Calculated properties

Crystal & Symmetry & Case & Functional & Distance from the Au atom to its nearest neighbour, Zr (charge -3) [Å] & Displacement of the Au atom from the lattice site (charge -3) [Å] \\
\hline
PbZrO3 & Pbam & Au on Pb's site, on the 4h site with 8 O neighbours at a mean 2.73 Å & r2SCAN & 2.98 & 0.91 \\